monoclinic GeSi3C6 (space group Cm), (010) biaxial strain, ε = +1.2%
functional: r2SCAN meta-GGA
cell length a: 16.56 Å
b-axis length: 2.758 Å
cell length c: 4.467 Å
theoretical density: 3.840 g cm⁻³
average nearest-neighbor distance: 1.730 Å
shortest center-to-vertex distance in the C coordination polyhedron: 1.554 Å

monoclinic Pb2MnB2O6 (space group P21/c)
functional: PBE+U
cell length a: 5.643 Å
b-axis length: 9.317 Å
cell length c: 6.494 Å
∠(a, c) of the conventional cell: 116.2 degrees